DFT results

1. (010) monoclinic NbTaP₄ surface (Cm), 9.7 Å film: PET-MAD-S 1.6 (machine-learned potential) surface energy γ 2.02 J m-2
2. (001) cotunnite-type barium hydride surface, 3.9 Å film: PBEsol surface energy γ 0.50 J m-2
3. (101̄0) NiAs-type CuSn surface (P6₃/mmc), 3.6 Å film: MACE-MPA-0 (machine-learned potential) surface energy γ 0.54 J m-2
4. (100) orthorhombic NiTiGeSi surface (Pmn2₁), 5.8 Å film: MACE-MPA-0 (machine-learned potential) surface energy γ 1.28 J m-2